{"formula": "BaCdS2", "sg": "Pnma", "case": "electrons", "xc": "r2SCAN+SOC", "900 K Seebeck coefficient when doped to 1e+18 carriers per cubic centimeter [uV/K]": -514, "900 K Seebeck coefficient when doped to 1e+19 carriers per cubic centimeter [uV/K]": -320, "900 K Seebeck coefficient when doped to 1e+20 carriers per cubic centimeter [uV/K]": -150}
{"formula": "BaCu2Te2", "sg": "Pnma", "xc": "r2SCAN+rVV10 and r2SCAN", "α_e": 0.847, "conduction-band polaron binding energy [meV]": 14, "electron effective mass including polaronic renormalisation [mₑ]": 0.68, "Fröhlich coupling constant α for holes": 0.699, "binding energy E_pol of a hole polaron [meV]": 11, "polaron effective mass m_p* (holes) [mₑ]": 0.44}
{"formula": "AgO6PtTe", "sg": "C2/c", "case": "300 K", "xc": "r²SCAN", "single-grain lattice thermal conductivity κ_l (a axis, 100 nm grain) [W/mK]": 8.4, "b-axis lattice thermal conductivity of a single 100 nm grain [W/mK]": 7.4, "lattice thermal conductivity along the c axis within a single 100 nm grain [W/mK]": 2.4}
{"formula": "CaNPSr2", "sg": "P4/mmm", "xc": "r2SCAN+SOC", "remark": "The undoped crystal's own electrons and holes change the coefficient by 10 μV/K or more up to 10¹⁹ per cm³ at 900 K, and the second set's often at heavier doping and lower temperature too. Those values hang on the gap, and on giving electrons and holes the same relaxation time. r2SCAN usually makes a gap too narrow. HSE06 gives these bands a gap of 1.06 eV", "Seebeck coefficient at zero doping and 600 K with 1/τ(E) ∝ DOS(E) [uV/K]": -460, "Seebeck coefficient at zero doping and 900 K with 1/τ(E) ∝ DOS(E) [uV/K]": -313}
{"formula": "S2Sb2Se", "sg": "R-3m", "xc": "HSE06+SOC", "Seebeck coefficient at zero doping and 600 K with 1/τ(E) ∝ DOS(E) [uV/K]": -629, "Seebeck coefficient at zero doping and 900 K with 1/τ(E) ∝ DOS(E) [uV/K]": -427}
{"formula": "CaCu2S4Sn", "sg": "I-42m", "xc": "r²SCAN", "frequency of the strongest IR mode [cm-1]": 220, "integrated molar absorption coefficient of the strongest IR band [km/mol]": 511, "total infrared intensity [km/mol]": 1934, "highest longitudinal-optic (LO) polar mode frequency [cm-1]": 365}
{"formula": "C2FeN7Sr6", "sg": "P21212", "case": "300 K", "xc": "r²SCAN", "frequency ω at which the normalized cumulative κ_L reaches 50% [cm-1]": 49, "frequency ω at which the normalized cumulative κ_L reaches 90% [cm-1]": 155}
{"formula": "AlInO3", "sg": "R-3", "case": "hole-type charge carriers", "xc": "HSE06+SOC", "900 K Seebeck coefficient when doped to 1e+18 carriers per cubic centimeter [uV/K]": 886, "900 K Seebeck coefficient when doped to 1e+19 carriers per cubic centimeter [uV/K]": 688, "900 K Seebeck coefficient when doped to 1e+20 carriers per cubic centimeter [uV/K]": 489, "900 K Seebeck coefficient when doped to 1e+21 carriers per cubic centimeter [uV/K]": 293}